Q: What does r2SCAN+rVV10 give for Ca-Si co-doped h-BN-like AlN (16.7% Ca, 16.7% Si of cation sites), constrained to be planar (in-plane cell vectors of the wurtzite phase's (0001) plane scaled by +3% biaxial strain, one special quasi-random Al<sub>32</sub>Ca<sub>8</sub>Si<sub>8</sub>N<sub>48</sub> cell) (remark: not checked against measurements)?
A: The lattice parameter a is 3.276 Å and the unit-cell dimension along the c axis is 4.438 Å.